- Si–N bond scission by aqueous HF in the presence of H3O⁺ for the SiH2(NH2)–NHSiH3 cluster model of H-rich SiN_x or polysilazane, 3 additional explicit water molecules, 1 M preassociated etchant, associative pathway: ωB97M-V/C-PCM//B3LYP-D4 (remark: this method missed its lab check; no saddle was found, so a constrained structure stands in for it) Gibbs free energy change at 25 °C from the separated reactants to transition state 1 (Si-O bond-forming step) -11.0 kJ/mol, Gibbs free energy at 25 °C of the fifth transition structure (breaking Si–N bond) referenced to the infinitely separated reactants -76.7 kJ/mol
- IrSi [Pnma], 0.2 at.% excess Ir: RPBE + transition-state theory with r2SCAN vibrations (remark: the same calculation in r2SCAN missed its lab check on diffusion in compounds; the perfect crystal would probably distort at 0 K; the crystal distorts easily, so it may depend on the cell; may not be converged with the cell's size; a lower path may exist) Arrhenius activation energy of the b-axis net-transport diffusion coefficient (not the tracer one) of Ir at 300 °C 1.07 eV, log10 of the mass-transport (non-tracer) diffusion coefficient of Ir along the b axis in cm²/s at 100 °C -21.4, log10 of the mass-transport (non-tracer) diffusion coefficient of Ir along the b axis in cm²/s at 300 °C -16.3, log10 of the mass-transport (non-tracer) diffusion coefficient of Ir along the b axis in cm²/s at 400 °C -14.9
- amorphous HfO2 film surface with an areal OH density of 6.7/nm², reaction O-H* + HfCp(NMe2)3 → O-Hf(C5H5)(NMe2)2* + HNMe2 (HfCp(NMe2)3 = (cyclopentadienyl)tris(dimethylamido)hafnium) at a full inhibitor layer of pyrrole (bound by pyrrole + OH* → C4H4N* + H2O; 3.3 per nm²), less one molecule per cell,, in-plane cell area 1.19 nm²: ωB97M-V//r2SCAN+rVV10 (remark: not checked against measurements; an unconfirmed saddle; one patch of a glass that a learned potential made) energy of the transition state with respect to the separated reactants 0.03 eV, activation barrier relative to the adsorbed state 1.53 eV, ΔE‡ shift of the TS level by the inhibitor (inhibited − uninhibited, best site on each) 1.84 eV
- amorphous InGaZnO4, Zn atom (bonded to 4 O; 3.85 Å from the defect) at an O vacancy (charge +2; the missing O was bonded to 1 In, 1 Ga and 1 Zn; nearest metals Ga at 2.1 Å, Zn at 2.1 Å, In at 2.5 Å, Ga at 3.0 Å and Zn at 3.4 Å): r2SCAN (remark: not checked against measurements; a learned potential made the glass; without the cell's charged background, about 0.2 eV higher per unit of positive charge; with the core hole its sign may differ) ΔEB(Zn 1s, initial state) with respect to the pristine-film Zn average -0.05 eV, initial-state contribution to the Zn 1s binding energy shift, referenced to the same atom with no defect present 0.03 eV
- Co at the Σ5 (310)[001] symmetric tilt grain boundary in fcc Cu, substituting for Cu, 4.95 solute atoms per nm²: r2SCAN + Landauer transport (remark: this method missed its lab check on pure metals' clean boundaries; the functionals differ widely on the added resistance; what a magnetic solute adds depends strongly on the functional) spin-up areal resistance 0.299 fΩ m², specific resistance for spin-down electrons 0.434 fΩ m²
- Br⁻ formation from gaseous IrBr3 by electron-induced ion-pair dissociation, leaving IrBr2⁺: ωB97M-V//ωB97X-D3(BJ) (remark: not checked against measurements; a ground state's spin is unsure) thermodynamic energy threshold E_thr at 0 K 8.35 eV
- amorphous mixed oxide of indium, gallium and zinc in the atomic proportions 2:1:3, O atom (neighbours Zn at 2.10 Å (which has 5 O), In at 2.20 Å (5 O), In at 2.27 Å (5 O), In at 2.33 Å (6 O); 2.66 Å from the defect) at an O vacancy (charge +2; the missing O was bonded to 2 In and 2 Zn; nearest metals Zn at 2.5 Å, Zn at 2.5 Å, In at 2.5 Å, In at 3.0 Å and Zn at 3.1 Å): HSE06 on r2SCAN geometries (remark: such values missed their lab check; a learned potential made the glass; the sign means little, as η is near 1) electric quadrupole coupling constant C_Q of the O-17 nucleus 1.97 MHz, asymmetry ηQ of the quadrupole coupling tensor 0.93
- the gas-phase dissociative ionization e⁻ + ReI5 → ReI4 + I⁺ + 2 e⁻: PBE0-D3(BJ)//ωB97X-D3(BJ) (remark: not checked against measurements; includes a large, rough spin-orbit shift) thermodynamic energy threshold E_thr at 0 K 11.91 eV
- pseudomorphic tungsten on the bare (0001) surface of θ-phase TaN terminated by tantalum: rev-vdW-DF2 (remark: the same calculation in r2SCAN+rVV10 missed its lab check on wetting) formation energy per atom of monolayer 1 relative to the unstrained bulk metal (negative = wetting) 0.35 eV, per-atom energy of added monolayer 2 with the unstrained bulk metal as zero 0.23 eV, per-atom energy of added monolayer 3 with the unstrained bulk metal as zero 0.35 eV, surface energy change Δγ at 1 ML, with the film metal referenced to its bulk 0.76 J/m², energy released per atom on forming the first monolayer from free gas-phase atoms (positive if exothermic) 8.38 eV
- Ti5Si3 [P63/mcm, no. 193], vacancy-mediated migration of Co, Ti-site substitutional–vacancy pair, vacancy also on the Ti site: optB86b-vdW on r2SCAN geometries (remark: the same calculation in r2SCAN missed its lab check) diffusion activation energy at constant vacancy concentration 2.46 eV
- Al_Ti in a stack of (010)-oriented m-HfO2 between (001)-oriented TiN electrodes with an O excess of 3.7 nm⁻², electrode plane in contact with the oxide, interface 1, first shell of 5 N + 1 O, defect coverage 9.4×10¹³ cm⁻²: LAK (remark: one site in one model) Bader charge on Al 2.55 e
- zinc blende GaN doped with 16.7% La on the cation sites, relaxed lattice parameters and positions (zero stress), one Ga40La8N48 SQS, no configurational averaging: r2SCAN+rVV10 (remark: not checked against measurements) lattice parameter a 4.660 Å
- reaction AlH2(acac)* → AlH(acac)* + H* on Al/Ni-terminated NiAl(110), acac: acetylacetonate: harmonic transition-state theory on RPBE//rev-vdW-DF2 log10 k_fwd (s⁻¹) at 200 °C 12.5, log10 k_fwd (s⁻¹) at 300 °C 12.7, log10 k_fwd (s⁻¹) at 400 °C 12.8, log10 of the reverse rate constant in s⁻¹ at 300 °C, per site at unit coverages 11.6, base-10 logarithm of the reactive sticking coefficient at 300 °C 0.0
- gas-phase dissociative ionization e⁻ + IrMe(CO)4 → Ir(CO)4 + CH3⁺ + 2 e⁻: B2GP-PLYP-D3(BJ)//ωB97X-D3(BJ) (remark: not checked against measurements) thermodynamic energy threshold E_thr at 0 K 12.15 eV
- the reaction RuCp(CO)2* → Ru(CO)2* + (Cp)* on Ru(0001): harmonic transition-state theory on RPBE//rev-vdW-DF2 (remark: a much lower path may exist; DFT didn't follow the whole path) log10 k_fwd (s⁻¹) at 200 °C 1.2, log10 k_fwd (s⁻¹) at 300 °C 3.4, log10 k_fwd (s⁻¹) at 400 °C 5.0, log10 of the reverse rate constant in s⁻¹ at 300 °C, per site at unit coverages 6.1
- β-Ga2O3 [C2/m], N on O's site, on the O site with 3 Ga neighbours at a mean 1.91 Å, net spin 0 μB at charge +3 and 1 μB at charge +2, in a metastable form at charge +3: DD-r2SCAN (remark: one charge is never the lowest (negative U); a lower electronic state was found; the host also self-traps holes; such barriers missed their lab check, and real ones can be far lower) hole capture barrier Eb (classical, CCD, initial charge state q = +2) 0.02 eV, Eb (Marcus), hole capture, q = +2 0.03 eV
- Ru2Al3 [I4/mmm, no. 139], vacancy-mediated Ru self-diffusion jump, hop length 3.08 Å, hop vector (0, -1, 0) in units of the lattice vectors a, b, c: r2SCAN (remark: not checked against measurements) forward hop barrier 3.09 eV
- gaseous (3-dimethylaminopropyl)dimethylindium (InMe2(dmp)), C atom (bonded to 3 H and In; one of 2 alike), isolated molecule: r2SCAN on r2SCAN+rVV10 geometries initial-state Bader charge of C (no core hole) -0.42 e, Q_Bader of C (final state, incl. core-hole charge) -1.17 e
- Si-Si bond oxidation by Br2 in water (silicon cluster model Si(SiH3)F2-SiH3), oxidation by a one-step mechanism, 1 mol dm⁻³ etchant, 3 explicit water molecules added: ωB97M-V/C-PCM//B3LYP-D4 (remark: this method missed its lab check) reactant-complex free energy at 25 °C, referenced to the free reactants 21.8 kJ/mol, Gibbs energy of the transition state relative to the separated reactants (Si-O forms, Si-Br forms, Si-Si breaks, Br-Br breaks and H transfer, 25 °C) 77.9 kJ/mol, ΔGPC relative to isolated reactants (T = 25 °C) -322.2 kJ/mol
- gas-phase ion-pair formation e⁻ + W(NtBu) → W⁻ + NtBu⁺ (rearranged) + e⁻: B2GP-PLYP-D3(BJ)//ωB97X-D3(BJ) (remark: not checked against measurements; spin-contaminated) thermodynamic energy threshold E_thr at 0 K 10.82 eV
- SiCl adsorbed on the (010) surface of NiSi with mixed Ni/Si termination (lattice parameters b < a < c): optB88-vdW//rev-vdW-DF2 (remark: the same calculation in rev-vdW-DF2 missed its lab check) ΔE_form with SiH4, HCl and H2 gases as the energy reference -1.78 eV
- wurtzite Ga0.75Sc0.25N with O on 12.5% of the anion sites and compensating vacancies on 4.17% of the cation sites, stress-free, one quasi-random Ga34Sc12N42O6 cell: r2SCAN (remark: the same calculation in r2SCAN+rVV10 missed its lab check) high-frequency dielectric constant perpendicular to the c axis 5.34, out-of-plane optical dielectric constant (parallel to c) 5.37
- single Cu atom adsorbed on Pd(110): transition-state theory on PBEsol (remark: the same calculation in r2SCAN+rVV10 missed its lab check on barriers; the prefactor is assumed, and may be tenfold off) rate per path of the adatom exchange mechanism with a surface-layer atom at 25 °C 270 s⁻¹, rate per path of the adatom exchange mechanism with a surface-layer atom at 100 °C 27000 s⁻¹, rate per path of the adatom exchange mechanism with a surface-layer atom at 250 °C 5.3e+06 s⁻¹, rate per path of the adatom exchange mechanism with a surface-layer atom at 400 °C 9.8e+07 s⁻¹
- ScGe2 [Cmcm, no. 63], r2SCAN-optimized geometry with lattice parameters c < a < b: r2SCAN + Boltzmann transport with a constant relaxation time (remark: this method missed its lab check on Hall coefficients for a constant mean free path; a component's sign depends on the scattering that is assumed; so anisotropic that a polycrystal's value can lie far from the mean) ordinary RH at 295 K (H ∥ a, low-field limit, negative if electron-like) 0.180 ×10⁻¹⁰ m³/C, ordinary RH at 295 K (H ∥ b, low-field limit, negative if electron-like) -0.389 ×10⁻¹⁰ m³/C, ordinary Hall resistivity per unit field ρH/B at 295 K for weak B along c (negative for electron-like conduction) 1.40 ×10⁻¹⁰ m³/C, directionally averaged low-field Hall coefficient R0 at T = 295 K 0.398 ×10⁻¹⁰ m³/C
- C6H6-covered Si-terminated (10-11) surface of hexagonal MoSi2, slab cell with a surface area of 1.78 nm²: optB88-vdW//rev-vdW-DF2 (remark: not checked against measurements) mean adsorption energy (per adsorbate, negative for favorable adsorption) at a surface density of 3.9 nm⁻² -0.58 eV
- isolated Co adatom on Co(0001) with 0.25 ML of Ni substituted into the surface layer: r2SCAN+rVV10 (remark: this method missed its lab check on metal adatoms; the added element's arrangement is assumed) adatom binding energy relative to the free atom (negative = bound) -3.798 eV
- magnesium- and silicon-codoped wurtzite Al0.75Sc0.25N, with 8.33% and 8.33% of cation sites occupied, respectively, relaxed lattice parameters and positions (zero stress), one Al28Sc12Si4Mg4N48 SQS, no configurational averaging: r2SCAN+rVV10 κ⊥ (static, perpendicular to c, fixed strain) 9.24, ε∥(0) for E ∥ c at fixed strain 12.60
- the gas-phase reaction Cu(acac)2 + H2 → CuH(acac) + Hacac, acac: acetylacetonato: transition-state theory on ωB97M(2)//PBE0-D3(BJ) (remark: not checked against measurements; the saddle lies below the separated products; oxidative addition wasn't searched) log10 of the pseudo-first-order rate constant in s⁻¹ at 100 Pa of co-reactant and 200 °C -9.9, log10 of the pseudo-first-order rate constant in s⁻¹ at 100 Pa of co-reactant and 300 °C -7.4, log10 of the pseudo-first-order rate constant in s⁻¹ at 100 Pa of co-reactant and 400 °C -5.6
- an adlayer of CN on Si-terminated CoSi2(111), 1.12 nm² cell: RPBE//rev-vdW-DF2 (remark: not checked against measurements; at best metastable in rev-vdW-DF2) adlayer energy of formation normalized per adsorbate, 9.9 adsorbates per nm², reference gases CH4, NH3 and H2 3.30 eV
- reaction CHClBrI(g) + e⁻ → CClBrI(g) + H⁻(g): B2GP-PLYP-D3(BJ)//ωB97X-D3(BJ) (remark: not checked against measurements) thermodynamic energy threshold E_thr at 0 K 3.33 eV
- gaseous MnO3Cl, name: chlorotrioxomanganese: ωB97M-V//ωB97X-D3(BJ) (remark: not checked against measurements; unsure, as CCSD(T) disagrees; the double hybrid and the other functionals disagree; spin-contaminated) VIE 12.12 eV, adiabatic IP (cation undergoes rearrangement) 10.45 eV
- transition state for the gas-phase silylation reaction SnCl4 + SiH2Cl2 → Sn(SiHCl2)Cl3 + HCl, on the singlet potential energy surface: ωB97X-D3(BJ) bond-breaking Sn···Cl distance 2.60 Å, Mayer bond order (MBO) of the Sn–Cl bond being broken 0.58, bond-breaking H···Si distance 1.82 Å, Mayer bond order (MBO) of the H–Si bond being broken 0.33, distance between the Sn and Si atoms of the bond being made 2.83 Å, Mayer bond order (MBO) of the Sn–Si bond being formed 0.48